When a Zn atom (bonded to 4 O; 2.80 Å from the defect) at interstitial H (charge +1; as a hydroxyl; nearest metals Zn at 2.4 Å, Zn at 2.4 Å, Zn at 2.5 Å, Zn at 2.7 Å and Zn at 2.8 Å) in amorphous indium gallium zinc oxide with an atomic ratio of In:Ga:Zn = 1:1:4 is calculated with HSE06 on r2SCAN geometries (remark: such values missed their lab check; a learned potential made the glass), the quadrupole coupling C_Q of ⁶⁷Zn is 23.1 MHz.

When a Zn atom (bonded to 4 O at 1.89 to 2.01 Å) (the lower in coupling of 2 such) in am-InGaZnO4 (defect-free, quenched sample 6) is calculated with r2SCAN (remark: such values missed their lab check; a learned potential made the glass), the quadrupole coupling C_Q of ⁶⁷Zn is -21.5 MHz and the field-gradient asymmetry η is 0.69.

When a Zn atom (bonded to 4 O; 3.63 Å from the defect) at an O vacancy (charge 0; the missing O was bonded to 1 In, 1 Ga and 2 Zn; nearest metals Ga at 1.8 Å, Zn at 1.9 Å, Zn at 2.4 Å, In at 2.5 Å and In at 3.4 Å) in amorphous indium gallium zinc oxide with an atomic ratio of In:Ga:Zn = 3:1:2 is calculated with HSE06 on r2SCAN geometries (remark: such values missed their lab check; a learned potential made the glass), the quadrupole coupling C_Q of ⁶⁷Zn is -4.9 MHz.

When a Zn atom (bonded to 4 O at 1.93 to 1.97 Å) in amorphous indium gallium zinc oxide with an atomic ratio of In:Ga:Zn = 2:1:2 (defect-free, quenched sample 3) is calculated with r2SCAN (remark: such values missed their lab check; a learned potential made the glass), the quadrupole coupling C_Q of ⁶⁷Zn is 16.6 MHz and the field-gradient asymmetry η is 0.73.

When a Zn atom (bonded to 3 O; to 4 O without the defect; 2.25 Å from the defect) at interstitial H (charge -1; as a hydroxyl; nearest metals Zn at 2.2 Å, Zn at 2.3 Å, Zn at 2.4 Å, Zn at 2.6 Å and In at 2.8 Å) in amorphous indium-zinc oxide (1:3 In:Zn) is calculated with LAK on r2SCAN geometries (remark: such values missed their lab check; a learned potential made the glass; it may ionize in a larger cell; metals trap two of the electrons, and in HSE06 such forms are almost never as stable as charge +1), the quadrupole coupling C_Q of ⁶⁷Zn is 28.2 MHz.

We ran HSE06 on r2SCAN geometries on a Zn atom (bonded to 4 O; 3.23 Å from the defect) at an O vacancy holding one H (charge +1; as H on metal; the missing O was bonded to 1 In, 1 Ga and 1 Zn; nearest metals Ga at 1.6 Å, In at 2.1 Å, Zn at 2.4 Å, Zn at 3.2 Å and Zn at 3.3 Å) in amorphous In-Ga-Zn oxide (In:Ga:Zn = 1:1:2) (remark: such values missed their lab check; a learned potential made the glass; the sign means little, as η is near 1) and found that its quadrupole coupling C_Q of ⁶⁷Zn is 33.6 MHz.

We ran LAK on r2SCAN geometries on a Zn atom (neighbours O at 1.85, 1.88 and 1.93 Å; nearest metal Zn at 2.81 Å; 2.71 Å from the defect) at interstitial H (charge +1; as a hydroxyl; nearest metals Ga at 2.4 Å, Zn at 2.6 Å, Zn at 2.7 Å, Zn at 2.8 Å and Ga at 3.2 Å) in amorphous indium gallium zinc oxide with an atomic ratio of In:Ga:Zn = 1:3:6 (remark: such values missed their lab check; a learned potential made the glass) and found that its quadrupole coupling C_Q of ⁶⁷Zn is 56.0 MHz and its field-gradient asymmetry η is 0.27.

When a Zn atom (bonded to 4 O; to 5 O without the defect; 2.58 Å from the defect) at an O vacancy holding one H (charge +1; as H on metal; the missing O was bonded to 2 In and 2 Zn; nearest metals Zn at 1.8 Å, In at 2.2 Å, Zn at 2.6 Å, In at 3.1 Å and Ga at 3.1 Å) in amorphous In-Ga-Zn oxide (In:Ga:Zn = 3:1:1) is calculated with HSE06 on r2SCAN geometries (remark: such values missed their lab check; a learned potential made the glass), the quadrupole coupling C_Q of ⁶⁷Zn is 11.2 MHz.

We ran r2SCAN on a Zn atom (bonded to 4 O; to 5 O without the defect; 2.43 Å from the defect) at an O vacancy (charge +2; the missing O was bonded to 3 In and 2 Zn; nearest metals Zn at 2.2 Å, In at 2.4 Å, In at 2.4 Å, Zn at 2.4 Å and In at 2.6 Å) in amorphous indium-zinc oxide (1:2 In:Zn) (remark: such values missed their lab check; a learned potential made the glass) and found that its quadrupole coupling C_Q of ⁶⁷Zn is 20.0 MHz and its field-gradient asymmetry η is 0.61.

When a Zn atom (bonded to 4 O; 3.30 Å from the defect) at an O vacancy holding one H (charge -1; as H on metal; the missing O was bonded to 3 In; nearest metals In at 1.4 Å, In at 2.1 Å, In at 2.3 Å, Zn at 2.9 Å and Zn at 3.3 Å) in amorphous In-Ga-Zn oxide (In:Ga:Zn = 4:2:3) is calculated with HSE06 on r2SCAN geometries (remark: such values missed their lab check; a learned potential made the glass; it may ionize in a larger cell; metals trap two of the electrons, and in HSE06 such forms are almost never as stable as charge +1), the quadrupole coupling C_Q of ⁶⁷Zn is 26.5 MHz.

When a Zn atom (bonded to 4 O at 1.88 to 2.02 Å) in amorphous In-Ga-Zn oxide (In:Ga:Zn = 2:1:1) (defect-free, quenched sample 3) is calculated with r2SCAN (remark: such values missed their lab check; a learned potential made the glass), the quadrupole coupling C_Q of ⁶⁷Zn is 21.4 MHz and the field-gradient asymmetry η is 0.76.

When a Zn atom (bonded to 4 O at 1.94 to 2.02 Å) in amorphous indium-zinc oxide (1:1 In:Zn) (defect-free, quenched sample 4) is calculated with HSE06 on r2SCAN geometries (remark: such values missed their lab check; a learned potential made the glass), the quadrupole coupling C_Q of ⁶⁷Zn is -15.0 MHz.